Computed values

crystal  space group  case  functional  remark  density of states within about 0.4 eV of the Fermi level [states/eV per atom]
Nb₂WSi₄Ge₂  No. 5  -  AM05  -  0.324
WMoPt₂  No. 123  zinc replacing platinum, 1/16 substitution  HSE  -  0.496
NbTi₃O₈  No. 12  -  GGA-PBEsol  doubtful: the average over energy may be far from the value at the Fermi level itself, and can even change the other way  0.469
α-HfSb₂  -  -  r²SCAN+SOC  -  0.264